Simulation summary

* the reaction CH3OH* → CH3* + OH* on Ni-terminated δ-Ni2Si(100) (axes b < a < c): rev-vdW-DF2 length of the breaking C-O bond in the transition state 1.91 Å, imaginary frequency of the transition state (magnitude, rigid slab) 376 1/cm, net Bader charge on the adsorbate in the activated complex -0.33 e, ZPVE correction to the forward barrier height -0.17 eV
* amorphous In-Ga-Zn oxide (In:Ga:Zn = 3:2:1), In atom (bonded to 4 O; to 5 O without the defect; 2.74 Å from the defect) at an O vacancy holding two H (charge +2; as one H on metal and a hydroxyl; the missing O was bonded to 2 In, 1 Ga and 1 Zn; nearest metals Ga at 1.9 Å, Zn at 2.4 Å, In at 2.7 Å, In at 3.0 Å and In at 3.7 Å): HSE06 on r2SCAN geometries (remark: such values missed their lab check, which had only other elements; a learned potential made the glass) C_Q (e²qQ/h) of ¹¹⁵In -434 MHz